Calculated properties

We ran HSE06 on the (110) face of cubic MgNbCo2 in Fm-3m, cubic (film thickness 6.3 Å) and found that its density of states N(E) averaged over approximately EF ± 0.2 eV is 0.461 states/eV per atom, its spin polarization near the Fermi level is -26.47 % and its maximum local spin moment is 1.775 μB. We ran WC on the (110) face of tetragonal Y2TeSe in P4mm, tetragonal (film thickness 8.7 Å) and found that its density of states N(E) averaged over approximately EF ± 0.2 eV is 0.455 states/eV per atom. When the (110) face of tetragonal HfZr4C4N in I4/mmm, tetragonal (film thickness 9.3 Å) is calculated with optB88-vdW, the density of states N(E) averaged over approximately EF ± 0.2 eV is 0.170 states/eV per atom. We ran r²SCAN on the (10-10) surface of La6AlSb2 in P-62m (7.3 Å film) and found that its density of states N(E) averaged over approximately EF ± 0.2 eV is 1.680 states/eV per atom.